DFT results

[r²SCAN+rVV10] bare W(110), tetrakis(tert-butoxo)hafnium adsorbed on a full inhibitor layer of butanal (bound by butanal → C4H7O* + ½ H2; 4.0 per nm²), 1.48 nm² cell: shortest H···H distance between the molecule and an inhibitor = 2.19 angstrom, height of the precursor Hf atom above the topmost heavy atom of the undisturbed layer = 3.0 angstrom, total Bader charge of the adsorbed molecule = 0.02 e
[r²SCAN+rVV10] bare TiN(100), bis(ethylbenzene)molybdenum adsorbed on a full inhibitor layer of butanal (bound by butanal → C4H7O* + ½ H2; 5.6 per nm²), 1.78 nm² cell (remark: its electronic state is in doubt): shortest H···H distance between the molecule and an inhibitor = 2.11 angstrom, height of the precursor Mo atom above the topmost heavy atom of the undisturbed layer = 1.5 angstrom, total Bader charge of the adsorbed molecule = 0.21 e
[r²SCAN+rVV10] bare Ru(0001), bis(ethylcyclopentadienyl)ruthenium adsorbed on a full inhibitor layer of pivalic acid (bound by tBuCOOH → C5H9O2* + ½ H2; 3.8 per nm²), 1.57 nm² cell: shortest H···H distance between the molecule and an inhibitor = 2.09 angstrom, height of the precursor Ru atom above the topmost heavy atom of the undisturbed layer = 3.1 angstrom, total Bader charge of the adsorbed molecule = 0.00 e
[r²SCAN+rVV10] clean Cu(111), bis(ethylcyclopentadienyl)ruthenium adsorbed on a full inhibitor layer of aniline (bound by aniline → C6H6N* + ½ H2; 5.4 per nm²), in-plane cell area 1.48 nm²: shortest H···H distance between the molecule and an inhibitor = 2.22 angstrom, height of the precursor Ru atom above the topmost heavy atom of the undisturbed layer = 4.7 angstrom, total Bader charge of the adsorbed molecule = 0.00 e